crystal	symmetry	functional	result
Al6Cu2CoIr	P3m1, No. 156	r²SCAN	cell volume per atom 14.6 Å^3/atom
Ta$_2$CoMo$_6$	#12	PET-OMat-S (machine-learned potential)	cell volume per atom 15.8 Å^3/atom
ordered Ta$_{0.8}$Nb$_{0.2}$W	#123	PBEsol	bulk modulus 261 GPa
MnPd4Cu3Ni	Fmm2	PBEsol	net magnetization 0.51 μB/atom